DFT results

In the lab, SiO2 (amorphous, glass) shows a formation enthalpy of -903.49 kJ/mol. TPSS predicts that orthorhombic SiO2 (Pnma, No. 62) (remark: doubtful: it includes the strain energy of another functional's geometry) has a formation enthalpy of -2.7 eV per atom. vdW-DF-cx gives hexagonal copper cadmium arsenide CuCd4As3 (P-6m2, No. 187) (remark: doubtful: it includes the strain energy of another functional's geometry) a formation enthalpy of 0.1 eV per atom.